[PBEsol on HSE06 geometries] Al2SiO5 on GaN(0001), N dangling bond (backed by three Ga) with S in place of the N (charge +1; spin moment 1 μB; 0.6 Å into the GaN from the interface at the N face (000-1) of GaN; nearest its centre are S at 0.0 Å, Ga at 2.2 Å and Ga at 2.3 Å) in a stack (remark: atoms' shifts narrowly missed their lab check; one small model of the interface; its carriers may lie in a trap of the stack's own): change in initial-state Ga 2p binding energy caused by the defect at one atom 2.2 Å from its centre = 0.62 eV, defect-induced initial-state Ga 2p binding-energy shift for one atom 2.3 Å from the defect center (lower-valued of 2 site types at that distance) = 0.47 eV, initial-state Ga 2p core-level shift (CLS) in binding energy due to the defect for a single atom at 2.3 Å from its centre (higher in value of 2 inequivalent sites there) = 0.55 eV, change in initial-state O 1s binding energy caused by the defect at one atom 2.9 Å from its centre = 0.14 eV, defect-induced initial-state O 1s binding-energy shift for one atom 3.1 Å from the defect center (lower-valued of 2 site types at that distance) = 0.27 eV, initial-state O 1s core-level shift (CLS) in binding energy due to the defect for a single atom at 3.1 Å from its centre (higher in value of 2 inequivalent sites there) = 0.95 eV